Task: estimate the r²SCAN+D3(BJ) result for CuInH2O2 in C2 (remark: doubtful: it includes the strain energy of another functional's geometry).
Answer: formation enthalpy -0.74 eV atom⁻¹

Q: What does r²SCAN+rVV10 give for AuNi3Sn4 in Pmma (remark: doubtful: it includes the strain energy of another functional's geometry)?
A: The formation enthalpy is -0.21 eV atom⁻¹.